First-principles data

DFT (r2SCAN) run on N vacancy plus Cl close to the interface between Si3N4 and a polar face of Al0.25Ga0.75N, 1.2 Å into the amorphous Si3N4 from interface 1, the metal face, (0001), of Al0.25Ga0.75N against Si3N4 (remark: one site in one model; a metastable level in HSE06; the same calculation in HSE06 missed its lab check) finished: trap energy E_T − E_V for the +2/+1 transition, with respect to the Al0.25Ga0.75N valence band = 2.88 eV
TASK run on N vacancy near the SiO2/polar-Al0.25Ga0.75N interfaces, 0.7 Å into the Al0.25Ga0.75N from interface 2, the N face, (000-1), of Al0.25Ga0.75N against SiO2, at a site bonded to 1 Al + 2 Ga + 1 Si (remark: one site in one model; the defect moves or rebonds away from this site; the same calculation in HSE06 missed its lab check) finished: trap energy E_T − E_V for the +1/0 transition, with respect to the Al0.25Ga0.75N valence band = 3.17 eV, trap energy E_T − E_V for the 0/-1 transition, with respect to the Al0.25Ga0.75N valence band = 3.61 eV
TASK run on nitrogen vacancy near the Al2O3/Al0.25Ga0.75N(0001) interface, 1.5 Å into the Al0.25Ga0.75N from interface 1, the Ga face, (0001), of Al0.25Ga0.75N against Al2O3 (remark: one site in one model; a metastable level in HSE06; the defect moves or rebonds away from this site; includes a wider rearrangement of the stack; a lower state of another sort isn't counted; an unsure charge correction; the same calculation in HSE06 missed its lab check) finished: trap energy E_T − E_V for the +3/+2 transition, with respect to the Al0.25Ga0.75N valence band = 1.76 eV